Q: What does r2SCAN give for LaFeCoP$_2$ (No. 119)?
A: The average interband dielectric loss factor ε″ over the 800–2500 nm band is 27.

Q: What does r2SCAN give for Pr2MgGe2 (P4/mbm)?
A: The average interband dielectric loss factor ε″ over the 800–2500 nm band is 16.

Task: estimate the r2SCAN result for SrY$_2$Ir$_2$ (No. 139).
Answer: average interband dielectric loss factor ε″ over the 800–2500 nm band 24

Task: estimate the r2SCAN result for zirconium diarsenide (ZrAs$_2$) (No. 129).
Answer: average interband dielectric loss factor ε″ over the 800–2500 nm band 17

Task: estimate the r2SCAN result for Ca$_2$RhCuSn$_4$ (No. 38).
Answer: average interband dielectric loss factor ε″ over the 800–2500 nm band 28

Task: estimate the r2SCAN result for SrCu$_2$BS$_4$ (No. 121).
Answer: average interband dielectric loss factor ε″ over the 800–2500 nm band 6.8

Q: What does r2SCAN give for NbPdAl2 (P4/mmm)?
A: The average interband dielectric loss factor ε″ over the 800–2500 nm band is 32.

Task: estimate the r2SCAN result for Fe$_2$RhPd$_3$ (No. 65).
Answer: average interband dielectric loss factor ε″ over the 800–2500 nm band 38

Q: What does r2SCAN give for Al2In2RhSr (Pmma, #51)?
A: The average interband dielectric loss factor ε″ over the 800–2500 nm band is 18.

Q: What does r2SCAN give for W2Rh3Zn (P4/mmm)?
A: The average interband dielectric loss factor ε″ over the 800–2500 nm band is 32.

Task: estimate the r2SCAN result for Zr$_2$AsTe (No. 194).
Answer: average interband dielectric loss factor ε″ over the 800–2500 nm band 28

Q: What does r2SCAN+rVV10 give for Y$_3$AsTe$_2$ (No. 164)?
A: The average interband dielectric loss factor ε″ over the 800–2500 nm band is 5.5.

Q: What does r2SCAN give for BiNbNiSe3 (P21/m)?
A: The average interband dielectric loss factor ε″ over the 800–2500 nm band is 21.

Task: estimate the r2SCAN result for Zr2WZn (P4/mmm).
Answer: average interband dielectric loss factor ε″ over the 800–2500 nm band 33

Q: What does r2SCAN+rVV10 give for Sn$_5$GeSb$_4$ (No. 139)?
A: The average interband dielectric loss factor ε″ over the 800–2500 nm band is 58.

Q: What does r2SCAN give for Ba$_3$Pt$_8$Ag (No. 160)?
A: The average interband dielectric loss factor ε″ over the 800–2500 nm band is 24.